Computed values

PBEsol predicts that the (110) face of ordered Rb$_{0.5}$Na$_{0.5}$Cl$_{0.5}$I$_{0.5}$ (space group No. 99) (12.9 Å film) has a calculated minimum direct band gap of 3.918 eV. LDA gives the (010) face of ordered AlP$_{0.25}$As$_{0.75}$ (space group No. 8) (6.0 Å film) an E$_{vac}$ − E$_{CBM}$ of 4.65 eV.